Formula  Space group  System  Functional  Remark  Atomic RMSD from ideal lattice sites [Å]  Largest principal strain against the perfect crystal at equal volume (in any cell, uncertain by up to 2 points) [%]
Al6Re  Cmcm  randomly placed Re atoms on Al sites, 6.1 per 100 lattice sites, or 7% of the Al sites  DFT (PBEsol)  the perfect host distorts too; many defects may have changed form on relaxing  0.22  1.5